Crystal & Space group & Case & Theory & DOS within ~0.4 eV of E$_F$ [states/eV per atom] \\
\hline
ordered Mg$_{2.5}$Zn$_{0.5}$Ag & Pbam, No. 55 & neutral V$_{\mathrm{Zn}}$, 32-atom cell & HISS & 0.254 \\
NbMn$_8$Ru$_3$ & P3m1, No. 156 & neutral V$_{\mathrm{Mn}}$ (site 1 of 4), 36-atom cell & SCAN+rVV10 & 1.072 \\